At the PBEsol ΔSCF on r2SCAN+rVV10 geometries level, an O atom (in OH; bonded to H, and to C of the surface) of reacted atomic O (turned into OH (with H from the slab, on C)) on 4H-SiC(000-1), with one H on each top C atom (coverage 1.02 per nm²) (remark: other products may be lower) shows an O 1s core-electron binding energy (CEBE) from the adsorbate-free substrate's vacuum level on a scale anchored to one measured line of 536.09 eV.
According to r2SCAN+rVV10, an isolated Cu atom on suspended defect-free single-layer h-BN, strained 6% biaxially in tension (remark: this method missed its lab check) has a binding strength at the deepest site, measured from the isolated atom (positive if bound) of 0.72 eV, a saddle-point energy for passing through, measured from the free-atom limit of 3.06 eV, an energy relative to bulk Cu at its deepest site of 3.42 eV and an E$_{TS}$ for penetration vs. bulk Cu of 7.20 eV.
According to HSE06, a vacancy of Ga next to a vacancy of N in wurtzite GaN [P63mc] (in its lowest form at each charge) (remark: not checked against measurements) has a relaxation volume (charge state -2, electron reservoir at the VBM) of -1.8 Å³, a relaxation volume of the defect with charge -2, electron chemical potential at the CBM of -14.0 Å³, a formation energy shift per percent of tensile biaxial (001) strain, q = -2, at E$_F$ = E$_V$ of 104 meV/% and a strain derivative of the defect formation energy under uniaxial tension along [100], charge state -2, Fermi level at the VBM of 35 meV/%.
According to harmonic transition-state theory on RPBE//rev-vdW-DF2, the reaction IrF* → Ir* + F* on Ir(111) precovered with 3.9 CO per nm² (periodic surface cell of 1.03 square nanometres) has a 200 °C forward rate constant, log10(k/s⁻¹) of -3.7, a 300 °C forward rate constant, log10(k/s⁻¹) of -0.7 and a 400 °C forward rate constant, log10(k/s⁻¹) of 1.4.
At the B2GP-PLYP-D3(BJ)//ωB97X-D3(BJ) level, the ionizing collision of an electron with a free LaOBr molecule producing LaBr + O⁺ + 2e (remark: not checked against measurements; a ground state's spin is unsure) shows a minimum energy thermochemically required for the reaction at 0 K of 21.26 eV.
According to r2SCAN+rVV10, pseudomorphic gold on magnesium (0001) (2-ML overlayer) has a work function Φ of 5.12 eV, a min. distance, first deposited layer to substrate magnesium atoms of 2.69 Å, an abs(m$_s$) per atom in the topmost layer, Hirshfeld partitioning of 0.00 Bohr magnetons and a d-band center of the top layer relative to the Fermi level of -3.28 eV.
According to r2SCAN+rVV10//rev-vdW-DF2, the N$_2$_ad → 2 N_ad step on the Si-terminated PtSi(011) slab (bulk cell with b < a < c) (remark: not checked against measurements; the surface itself rearranges) has a reaction energy with each species adsorbed separately of 1.25 eV.
According to ωB97M-V//ωB97X-D3(BJ), the silylation channel of the gas-phase RhCl(PF3)2 + Si2H6 reaction leading to Rh(SiH3)(PF3)2 + SiH3Cl (remark: not checked against measurements; a far lower saddle may exist) has a ΔH$_{TS}$ (298 K, singlet, step 1 of 2, vs. separated reactants) of -86.2 kJ/mol.
According to r2SCAN, SiGe (space group F-43m) doped with Sn to 1.5×10²¹ cm⁻³ (6.25% substitution of Ge) (ordered alloy, periodic dopants in charge state q = 0, undoped lattice parameters from r2SCAN, w/o SOC) (remark: not checked against measurements) has a ratio of free-carrier concentration in the host bands to dopant concentration of 0.00.
At the r2SCAN level, iridium in an interstitial position in β-Si$_3$N$_4$ (ground-state structure at each charge state q) (remark: the supercell may bias an open shell's anisotropy; not checked against measurements) shows a lowest principal elastic dipole moment at charge 0 (positive sign: defect expands the lattice) of 5.2 eV, a middle principal value of the elastic dipole tensor P$_{ij}$ at q = 0 (positive = expands the crystal) of 7.1 eV and a largest principal value of the elastic dipole tensor in charge state 0 (positive for lattice expansion) of 11.1 eV.
According to harmonic transition-state theory on r2SCAN+rVV10//rev-vdW-DF2, the decomposition of surface-bound CH$_3$CHCHC to surface-bound CH$_3$CCHC and hydrogen adatom on Co(0001) (remark: the same calculation in rev-vdW-DF2 missed its lab check on barriers) has a 200 °C forward rate constant, log10(k/s⁻¹) of 8.0, a 300 °C forward rate constant, log10(k/s⁻¹) of 8.9, a 400 °C forward rate constant, log10(k/s⁻¹) of 9.5 and a log10 of the reverse rate constant in s⁻¹ at 300 °C, per site at unit coverages of 8.4.
At the HSE06 level, interstitial O in a stack of amorphous Al2O3 between Pt(111) electrodes (3.9 Å inside the electrode from interface 1, 9.9×10¹³ per cm²) (remark: one site in one model; includes a wider rearrangement of the stack; another form of the defect shifts it differently; run without spin; only its sign was checked against measurements) shows an electron Schottky barrier shift (positive if the effective work function rises) of 0.15 eV.